| crystal | space group | system | functional | remark | result |
|---|---|---|---|---|---|
| the gas-phase dissociation BMe3(PMe3) → BMe3 + PMe3 | - | - | PBE0-D3(BJ)//ωB97X-D3(BJ) | not checked against measurements | ΔE_diss(0 K) 0.83 eV |
| bixbyite In2O3 | Ia-3 | H_i–N_O pair, total magnetic moment 1 μB for q = +1 and 0 μB for q = 0, metastable configuration at q = +1 | HISS | one charge is never the lowest (negative U); the host also self-traps holes; such values missed their lab check | vertical luminescence energy for valence-band hole capture, initial defect charge 0 0.30 eV; vertical optical ionization energy, hole to the valence band, initial charge state +1 2.47 eV |
| F-43m BP host with beryllium incorporated at 1.56% of the boron lattice positions (6.7×10²⁰ cm⁻³) | - | neutral dopants in a periodic supercell, undoped r2SCAN lattice parameters, without SOC | TASK on r²SCAN geometries | the same calculation in HSE06 missed its lab check | theoretical shift in band-gap energy when the undoped host is given as many holes, balanced by a uniform negative background charge 0.010 eV; m*h,opt of the undoped host at matched carrier density with jellium compensation 0.354 m_e; bare plasma energy of the undoped host with the same number of holes in jellium 1.62 eV |
| wurtzite-phase Ga0.67Sc0.33N (0001) layer between two grounded B-terminated ZrB2 (0001) contacts | - | 8 cation layers thick, ordered alloy with zigzag minority-cation chains, AlB2-type ZrB2 strained to match the film, abrupt interfaces, single domain | RPBE on r²SCAN+rVV10 geometries | not checked against measurements | Ez in the film (+z along the out-of-plane polarization) 5.0 MV/cm |
| amorphous In-Zn oxide (In:Zn = 1:2) | - | O atom (of a hydroxyl; neighbours In at 2.10 Å (which has 6 O), Zn at 2.11 Å (4 O), Zn at 2.43 Å (5 O); H at 0.968 Å; 0.97 Å from the defect) at interstitial H (charge +1; as a hydroxyl; nearest metals Zn at 2.5 Å, In at 2.6 Å, Zn at 2.6 Å, Zn at 2.6 Å and In at 3.0 Å), 1 eV broadening, energy scale calibrated to ZnO's measured peak | r²SCAN with half a core hole | such values missed their lab check; a learned potential made the glass; includes a lasting rearrangement of the glass | O K-edge absorption onset at a cross section of 0.25 Mb 533.31 eV; O K-edge XAS centroid (528–548 eV) 539.93 eV; position of the 1st of 3 absorption peaks at the O K edge 536.4 eV; O K-edge absorption peak energy (2nd of 3 peaks) 539.1 eV; O K-edge absorption peak energy (3rd of 3 peaks) 542.2 eV |
| Si(100)(2×1)-Cl, one Cl atop each dimer atom | - | etch step F(g) → F (on the site's own Si), with the surface's Si-Si (the named bond) parted (the first reaction of F• near the Si-Si back bond of (*Si)2SiCl2; once the site has reacted with 1 Cl2), surface unit cell of 1.18 nm² | r²SCAN+rVV10 | not checked against measurements; includes the strain of a crowded layer; its electronic state is in doubt | reaction energy ΔEr from the isolated reactants to the product -4.61 eV |
| aqueous cleavage of the Si-H bond of Si-H at a corner of a ten-atom cage cut from silicon and capped with H, as on a (111) face (a cluster model of silicon) by water (helped by NH3) | - | with 3 extra explicit water molecules and 1 M etchant, via an associative route | ωB97M-V/C-PCM//B3LYP-D4 | this method missed its lab check; the change with temperature is unreliable | lg(k/s⁻¹) per bond from Eyring theory at 80 °C and c(etchant) = 1 mol/L -7.8 |
| amorphous oxide of In and Zn in the atomic ratio 5:1 | - | In atom (with a share of the trapped electrons; neighbours O at 2.09, 2.11, 2.16 and 2.19 Å; nearest metal Zn at 2.98 Å; 2.12 Å from the defect) at an O vacancy (charge 0; the missing O was bonded to 3 In and 1 Zn; nearest metals In at 2.1 Å, Zn at 2.1 Å, In at 2.1 Å, In at 2.4 Å and In at 3.8 Å) | LAK on r²SCAN geometries | such values missed their lab check, which had only other elements; a learned potential made the glass; it may ionize in a larger cell | ¹¹⁵In quadrupolar coupling constant C_Q 149 MHz; asymmetry ηQ of the quadrupole coupling tensor 0.67 |
| gas-phase reaction MoCp2 + Si(OH)(NH2)3 → MoH(OSi(NH2)3)Cp2 | - | second reactant: a molecular model of a silanol on nitride; surface modeled: silicon nitride | ωB97M-V//ωB97X-D3(BJ) | - | Eckart-barrier tunneling enhancement factor at the highest saddle point of the singlet route at 100 °C 3.6; Eckart-barrier tunneling enhancement factor at the highest saddle point of the singlet route at 200 °C 2.1; Eckart-barrier tunneling enhancement factor at the highest saddle point of the singlet route at 300 °C 1.7; Eckart-barrier tunneling enhancement factor at the highest saddle point of the singlet route at 400 °C 1.4 |
| clean Co(0001) | - | C atom (bonded to 2 H and 2 C; one of 2 alike) of intact adsorbed butanal, coverage 1.19 × 10¹⁴ cm⁻² | r²SCAN ΔSCF on r²SCAN+rVV10 geometries | not checked against measurements | initial-state part of the C 1s shift (relative to C bonded to 2 H and 2 C in gaseous butanal, a mean over 2 such atoms, after adding the adsorbate-free surface's work function) 0.72 eV |
| gas-phase proton-transfer reaction AlH(CH3)Cl + HCl → AlHCl2 + CH4 | - | - | transition-state theory with Eckart tunneling on ωB97M-V//ωB97X-D3(BJ) | this method missed its lab check on rates | log10(k∞/k_coll) at 100 °C -5.7; log10(k∞/k_coll) at 200 °C -5.4; log10(k∞/k_coll) at 300 °C -5.1; log10(k∞/k_coll) at 400 °C -4.9 |
| amorphous SiO2 with one OH group per six Si atoms (Si36O75H6 model) | - | reaction Si-OH + CH3OH → Si-OCH3 + H2O of one molecule with one Si-OH bond, one typical bond, r(Si–O) = 1.61 Å, CN(attacked Si) = 4 O, CN(leaving O) = 1 H + 1 Si, θ at O = 127° relative to the bond | PBE0-D3(BJ) on r²SCAN+rVV10 geometries | barely checked against measurements; the glass is a bond-switching model; probably about 0.2 eV too low, to judge by coupled cluster on molecules; the highest of 2 saddles; a higher saddle may lie on the way | saddle-point energy (isolated molecule + pristine glass taken as zero) 1.09 eV; transition-state energy above the molecule's lowest state beside the bond 1.54 eV |
| amorphous In-Ga-Zn oxide (In:Ga:Zn = 1:1:4) | - | O atom (of a hydroxyl; neighbours Zn at 2.07 Å (which has 5 O), In at 2.25 Å (4 O), In at 2.27 Å (6 O); H at 0.984 Å; 0.98 Å from the defect) at an O vacancy holding two H (charge +2; as one H on metal and a hydroxyl; the missing O was bonded to 2 In and 2 Zn; nearest metals In at 1.9 Å, Zn at 2.1 Å, Zn at 2.2 Å, Ga at 3.1 Å and In at 3.2 Å) | r²SCAN ΔSCF | a learned potential made the glass; without the cell's charged background, about 0.2 eV higher per unit of positive charge | O 1s core-level shift (CLS) from the mean O binding energy in the pristine film 0.86 eV |
| the reaction CF3C(O)O* → CF2C(O)O* + F* on Ir(111) precovered with 5.8 O per nm² | - | 1.03 nm² cell | harmonic transition-state theory on RPBE//rev-vdW-DF2 | - | log10 of the forward rate coefficient in s⁻¹ at 200 °C -13.4; log10 of the forward rate coefficient in s⁻¹ at 300 °C -8.8; log10 of the forward rate coefficient in s⁻¹ at 400 °C -5.5; lg(k_rev/s⁻¹) at 300 °C, site-normalised, unit coverages 1.9 |
| α-cristobalite SiO2(101) with 4.9 single silanols per nm² | - | band of the O-H stretch of hydrogen-bonded OH bonded to Si (the lower in wavenumber of 2 such; one mode per cell) at the reacting site after the step Si-O-H* + HfCl4 → Si-O-HfCl3* + HCl (earlier: SiCl4 binds at O-H and loses Cl as HCl, then H2O replaces the grafted group's Cl with OH, releasing HCl (three times)), 1.6 nm² cell | PBEsol | not checked against measurements; the product may have lower forms; rough, from few k-points | IR intensity per cell summed over both in-plane directions 1500 km/mol |
| fluorinated monoclinic ZrO2(-111), with 18.0 F per nm² | - | reaction Zr* + F* + HCOOH(g) → Zr(HCOO)* + HF(g) at a top Zr atom (originally bonded to 6 F; already out on the surface, 6.4 Å from its lattice site), in a rebuilt form of the surface, 1.33 nm² cell | HSE06-D3(BJ)//r²SCAN+rVV10 | not checked against measurements; includes a rearrangement of the surface; the surface has many rebuilt forms, and lower ones may exist; the surface is metastable, as it has a lower form | ΔE_uptake of the ligand -0.34 eV |
| cleavage of the Si–Si bond in the Si cluster model Si(SiH3)F2-SiH3 by aqueous F⁻ | - | with 4 extra explicit water molecules and 1 M etchant, via an associative route | LC-ωPBE-D3(BJ)/SMD//B3LYP-D4 | this method missed its lab check; no saddle was found, so a constrained structure stands in for it | free energy of the Si–F bond-forming transition state TS1 relative to the isolated reactants at 25 °C 28.7 kJ/mol; ΔG(TS2, Si–Si cleavage) vs. separated reactants at 25 °C 69.5 kJ/mol |
| melt-quenched amorphous InGaZnO4 (quench rate 3 K/ps) | - | Zn atom (bonded to 5 O; to 4 O without the defect; 3.88 Å from the defect) at an O vacancy (charge 0; the missing O was bonded to 1 In, 1 Ga and 1 Zn; nearest metals Zn at 1.5 Å, In at 1.6 Å, Ga at 2.6 Å, Ga at 3.3 Å and In at 3.7 Å) | r²SCAN | such values missed their lab check; a learned potential made the glass | ⁶⁷Zn quadrupolar coupling constant C_Q 9.5 MHz; asymmetry ηQ of the quadrupole coupling tensor 0.67 |
| amorphous oxide with a metal composition of In:Ga:Zn = 5:1:6 | - | Zn atom (bonded to 4 O; 3.40 Å from the defect) at interstitial H (charge +1; as a hydroxyl; nearest metals In at 2.4 Å, Zn at 2.5 Å, In at 2.6 Å, In at 2.7 Å and In at 3.0 Å) | r²SCAN | such values missed their lab check; a learned potential made the glass | ⁶⁷Zn quadrupolar coupling constant C_Q 28.3 MHz; asymmetry ηQ of the quadrupole coupling tensor 0.32 |
| amorphous Al2O3/amorphous In3GaZn2O8 heterostructure | - | added F atom (bonded to 3 In at 2.20 to 2.27 Å; 6.8 Å into the amorphous In3GaZn2O8 from the other interface) at an O vacancy with added 2 F (charge 0; 6.6 Å into the amorphous In3GaZn2O8 from the interface) in a stack | r²SCAN ΔSCF on HSE06 geometries | atoms' shifts narrowly missed their lab check; one small model of the interface; includes a wider rearrangement of the stack | F 1s core level to amorphous In3GaZn2O8 VBM energy separation (calibrated to one measured peak) 683.23 eV |
| reaction 2 WOCl4(g) → W(s) + WO2Cl2(g) + 3 Cl2(g) | - | - | ωB97M-V with measured sublimation enthalpies | this method missed its lab check | ΔHr at 298 K 6.26 eV |
| clean strained Si(001)-(2×1), ε∥ = +1.5% | - | reaction Pb (adatom) + Si (top layer) → Pb (top layer) + Si (adatom) (an adatom's exchange into the top layer), surface cell area 2.44 nm² | transition-state theory on rev-vdW-DF2//r²SCAN+rVV10 | not checked against measurements; a bare dimer is flat rather than buckled in some state; a structure isn't fully relaxed; its electronic state is in doubt; on this stretched face a flat dimer may be lower | log10(k/s⁻¹) at 400 °C 1.1; log10(k/s⁻¹) at 600 °C 3.9; log10(k/s⁻¹) at 800 °C 5.7; log10(k/s⁻¹) at 1000 °C 6.9 |
| otherwise clean AlAs(110) | - | reaction AsH2* → AsH* + H* (decomposition of an adsorbed fragment; the group's H moves to a surface As atom that is three or more bonds from its site) at two bonded surface atoms (Al-AsH2 and As-H), 1.36 nm² cell | r²SCAN+rVV10 | - | change in activation barrier due to zero-point energy -0.08 eV |
| layered hexagonal phase of Zn0.67Mg0.33O with gallium on 4.17% of the cation sites and a compensating cation-vacancy concentration of 2.08% of those sites, constrained to stay flat | - | cell and ions relaxed to zero stress, single Zn29Mg16Ga2O48 SQS cell | r²SCAN | not checked against measurements | total energy difference with respect to the wurtzite phase 36.9 meV per formula unit |